Simulation summary

Compound; System; Theory; Remark; Result
the reaction HCOOH* → CHOH* + O* on Ir(111); -; RPBE//rev-vdW-DF2; -; "forward barrier E_a,fwd, referenced to the adsorbed reactant 1.16 eV; transition-state level on the energy profile, with the gas-phase reactant as zero 1.10 eV"
the reaction CF* → C* + F* on W(110); -; r²SCAN+rVV10//rev-vdW-DF2; the same calculation in rev-vdW-DF2 missed its lab check; forward barrier E_a,fwd, referenced to the adsorbed reactant 0.76 eV
reaction MoH(NH2)Cp2* → Mo(NH2)Cp2* + H* on Mo/N-terminated β-Mo2N(001); -; RPBE//rev-vdW-DF2; -; forward barrier E_a,fwd, referenced to the adsorbed reactant 0.49 eV
breakdown of CH3CH already adsorbed on ruthenium (10-11) into CH3* and CH*; -; optB88-vdW//rev-vdW-DF2; the same calculation in rev-vdW-DF2 missed its lab check; forward barrier E_a,fwd, referenced to the adsorbed reactant 0.92 eV
the reaction Al(Me-amd)(CH3)2* → Al(CH3)2* + Me-amd* on Al-terminated θ-CuAl2(001); Me-amd: N,N'-dimethylacetamidinate; RPBE//rev-vdW-DF2; -; "forward barrier E_a,fwd, referenced to the adsorbed reactant 0.13 eV; transition-state level on the energy profile, with the gas-phase reactant as zero 0.13 eV"
B–C bond cleavage (BC* → B* + C*) on the Si termination of CoSi2(111); -; rev-vdW-DF2; this method missed its lab check; forward barrier E_a,fwd, referenced to the adsorbed reactant 1.74 eV
reaction CNH2* → NH2* + C* on Si-terminated TiSi(210) (axes b < c < a); -; rev-vdW-DF2; this method missed its lab check; forward barrier E_a,fwd, referenced to the adsorbed reactant 1.73 eV
decomposition of surface-bound CHCHC(CHC)CHC to surface-bound CCHC(CHC)CHC and hydrogen adatom on Ni(111); -; optB88-vdW//rev-vdW-DF2; the same calculation in rev-vdW-DF2 missed its lab check; forward barrier E_a,fwd, referenced to the adsorbed reactant 0.64 eV
Al–Cl scission in adsorbed Al(N(CH3)2)3Cl yielding surface-bound Al(N(CH3)2)3 and Cl fragments on Al-terminated γ-TiAl(110); -; rev-vdW-DF2; this method missed its lab check; forward barrier E_a,fwd, referenced to the adsorbed reactant 0.96 eV
reaction Ta(N(CH3)2)(NH)* → Ta(HN(CH3)2)N* on N-terminated ε-TaN(10-11); -; RPBE//rev-vdW-DF2; -; forward barrier E_a,fwd, referenced to the adsorbed reactant 1.41 eV
decomposition of surface-bound PFO to surface-bound PF and oxygen adatom on Rh(111); -; rev-vdW-DF2; this method missed its lab check; forward barrier E_a,fwd, referenced to the adsorbed reactant 1.29 eV
decomposition of surface-bound SiH3N(CH3)2 to surface-bound SiH2N(CH3)2 and hydrogen adatom on Mo(111); -; r²SCAN+rVV10//rev-vdW-DF2; "the same calculation in rev-vdW-DF2 missed its lab check; it probably has a faster way to split"; "forward barrier E_a,fwd, referenced to the adsorbed reactant 0.03 eV; transition-state level on the energy profile, with the gas-phase reactant as zero -2.54 eV"
SiH4(a) → SiH3(a) + H(a) on the (110) face of CsCl-prototype RuSi terminated by both Ru and Si; -; optB88-vdW//rev-vdW-DF2; "the same calculation in rev-vdW-DF2 missed its lab check; it probably has a faster way to split"; "forward barrier E_a,fwd, referenced to the adsorbed reactant 0.36 eV; transition-state level on the energy profile, with the gas-phase reactant as zero -1.01 eV"
elementary step Al(C2H5)F* → Al(C2H5)* + F* at the Al/Rh-terminated (110) surface of RhAl; -; optB88-vdW//rev-vdW-DF2; the same calculation in rev-vdW-DF2 missed its lab check; forward barrier E_a,fwd, referenced to the adsorbed reactant 0.76 eV
reaction CH3* → CH2* + H* on Al/Ni-terminated NiAl(110) precovered with 5.3 CH3 per nm²; lateral cell area: 0.94 nm²; rev-vdW-DF2; this method missed its lab check on clean surfaces' barriers; "forward barrier E_a,fwd, referenced to the adsorbed reactant 0.88 eV; E_TS − E(separately adsorbed products) 0.61 eV; TS energy shift, covered minus clean surface, gas-referenced -0.07 eV"
H atom transfer from adsorbed CHNH2 to the Si-terminated (112) surface of tetragonal WSi2, leaving CHNH*; -; r²SCAN+rVV10//rev-vdW-DF2; "the same calculation in rev-vdW-DF2 missed its lab check; the surface itself rearranges"; forward barrier E_a,fwd, referenced to the adsorbed reactant 0.95 eV
the reaction C2H2* → 2 CH* on Co(0001); -; optB88-vdW//rev-vdW-DF2; the same calculation in rev-vdW-DF2 missed its lab check; "forward barrier E_a,fwd, referenced to the adsorbed reactant 1.21 eV; transition-state level on the energy profile, with the gas-phase reactant as zero -1.55 eV"
CH2C(CH2)NC(CH3)NC(CH2)CH2* → CH2C(CH)NC(CH3)NC(CH2)CH2* + H* step on the Ni-terminated δ-Ni2Si(100) slab (axes b < a < c); -; rev-vdW-DF2; this method missed its lab check; forward barrier E_a,fwd, referenced to the adsorbed reactant 0.81 eV
SiI3CH3* → SiI2CH3* + I* on the Si-terminated TaSi2(10-12) surface; -; RPBE//rev-vdW-DF2; the reactant is unbound in this method, so this means little; forward barrier E_a,fwd, referenced to the adsorbed reactant 0.30 eV
fragmentation of adsorbed SiCl2SiCl3 into SiCl3 and SiCl2 adspecies on Si-terminated TiSi2(111), Strukturbericht C54; -; r²SCAN+rVV10//rev-vdW-DF2; the same calculation in rev-vdW-DF2 missed its lab check; forward barrier E_a,fwd, referenced to the adsorbed reactant 0.58 eV
reaction Al(CH3CH(CH2)CH3)2(CH3CH(CH3)O)* → Al(CH3CH(CH2)CH3)2* + CH3CH(CH3)O* on Al-terminated Al3Ti(110); -; rev-vdW-DF2; this method missed its lab check; "forward barrier E_a,fwd, referenced to the adsorbed reactant 0.67 eV; transition-state level on the energy profile, with the gas-phase reactant as zero -1.32 eV"
scission of CH3NCH2* into CH2NCH2* and H* on the (011) face of PtSi terminated by Si (axes b < a < c); -; optB88-vdW//rev-vdW-DF2; "the same calculation in rev-vdW-DF2 missed its lab check; the barrier may be too low, as DFT didn't follow the whole path"; "forward barrier E_a,fwd, referenced to the adsorbed reactant 1.19 eV; transition-state level on the energy profile, with the gas-phase reactant as zero -0.78 eV"
SiH2I2* → SiH2I* + I* on the Si-terminated NiSi2(111) surface; -; optB88-vdW//rev-vdW-DF2; the same calculation in rev-vdW-DF2 missed its lab check; "forward barrier E_a,fwd, referenced to the adsorbed reactant 0.26 eV; transition-state level on the energy profile, with the gas-phase reactant as zero -0.39 eV"
breakdown of CH3NCH(O)O already adsorbed on copper (111) into CH3N* and HCOO*; -; RPBE//rev-vdW-DF2; -; forward barrier E_a,fwd, referenced to the adsorbed reactant 0.31 eV
the reaction HCHO* → CH2* + O* on Al-terminated Al3Ta(110); -; r²SCAN+rVV10//rev-vdW-DF2; the same calculation in rev-vdW-DF2 missed its lab check; "forward barrier E_a,fwd, referenced to the adsorbed reactant 0.29 eV; transition-state level on the energy profile, with the gas-phase reactant as zero -1.45 eV"
COOH* → CO2* + H* on the Si-terminated Mo5Si3(110) surface; -; optB88-vdW//rev-vdW-DF2; the same calculation in rev-vdW-DF2 missed its lab check; forward barrier E_a,fwd, referenced to the adsorbed reactant 0.88 eV
elementary step AlClI* → AlCl* + I* at the Al/Co-terminated (110) surface of CoAl; -; rev-vdW-DF2; "this method missed its lab check; a bond is so stretched that an adsorbate may be little more than its pieces"; forward barrier E_a,fwd, referenced to the adsorbed reactant 0.20 eV
elementary step AlI4* → AlI3* + I* at the Al/Sc-terminated (111) surface of Al3Sc; -; RPBE//rev-vdW-DF2; further bonds break past the saddle; forward barrier E_a,fwd, referenced to the adsorbed reactant 0.29 eV